According to ωB97M-V//ωB97X-D3(BJ), gaseous ZnCl2(C2H4) (name: dichloro(ethylene)zinc) has an anion relaxation energy (E_relaxed − E_neutral geometry) of -1.02 eV.
At the ωB97M-V//ωB97X-D3(BJ) level, gaseous IrCl (name: iridium monochloride) (remark: a ground state's spin is unsure) shows an anion relaxation energy (E_relaxed − E_neutral geometry) of -0.16 eV.
At the ωB97M-V//ωB97X-D3(BJ) level, gaseous PS2 (name: phosphorus disulfide) shows an anion relaxation energy (E_relaxed − E_neutral geometry) of -0.48 eV.
At the ωB97M-V//ωB97X-D3(BJ) level, gaseous Re(NMe2) (name: (dimethylamido)rhenium) shows an anion relaxation energy (E_relaxed − E_neutral geometry) of -0.26 eV.
According to ωB97M-V//ωB97X-D3(BJ), gaseous Co(CO)2 (name: dicarbonylcobalt) (remark: a ground state's spin is unsure; spin-contaminated) has an anion relaxation energy (E_relaxed − E_neutral geometry) of -0.13 eV.
At the ωB97M-V//ωB97X-D3(BJ) level, gaseous NiO2 (name: nickel dioxide) (remark: a ground state's spin is unsure) shows an anion relaxation energy (E_relaxed − E_neutral geometry) of -0.22 eV.
According to ωB97M-V//ωB97X-D3(BJ), gaseous RhI (name: rhodium monoiodide) has an anion relaxation energy (E_relaxed − E_neutral geometry) of 0.00 eV.
At the ωB97M-V//ωB97X-D3(BJ) level, gaseous MoO(acac)2 (name: bis(acetylacetonato)oxomolybdenum) (remark: a ground state's spin is unsure) shows an anion relaxation energy (E_relaxed − E_neutral geometry) of -0.09 eV.
At the ωB97M-V//ωB97X-D3(BJ) level, gaseous SnH2(NMe2) (name: (dimethylamido)dihydridotin) shows an anion relaxation energy (E_relaxed − E_neutral geometry) of -0.59 eV.